CoSi [P2<sub>1</sub>3], chemical (antisite) disorder, S = 0.75, where S = 1 is full order and S = 0 a random alloy, magnetic moments started ferromagnetic by LDA on PBEsol geometries -> average magnitude of the atomic magnetic moments 0.06 μ_B, largest absolute magnetic moment on any atom 1.16 μ_B
CoSi2 [Fm-3m], randomly placed interstitial C atoms, 12.1 per 100 lattice sites, begun on the site that a DFT search chose, begun with parallel moments by r2SCAN on PBEsol geometries (remark: the interstitials may not be on their most stable site; many defects may have changed form on relaxing; some light atoms bonded to each other; not fully relaxed; this functional tends to overestimate metals' moments) -> average magnitude of the atomic magnetic moments 0.00 μ_B, largest absolute magnetic moment on any atom 0.04 μ_B
Ni3Si [Pm-3m], antisite disorder, long-range order parameter 0.74, where 1 is ordered and 0 random, begun with parallel moments by r2SCAN on PBEsol geometries (remark: this functional tends to overestimate metals' moments) -> average magnitude of the atomic magnetic moments 0.08 μ_B, largest absolute magnetic moment on any atom 0.86 μ_B
TiAl<sub>3</sub> [I4/mmm], chemical (antisite) disorder, D0₂₂ structure, antisite disorder with LRO S = 0.00 (1 ordered, 0 random), initial magnetic moments parallel by LDA on PBEsol geometries (remark: a cell changed shape, which a film might not allow; relaxed without spin) -> average magnitude of the atomic magnetic moments 0.00 μ_B, largest absolute magnetic moment on any atom 0.00 μ_B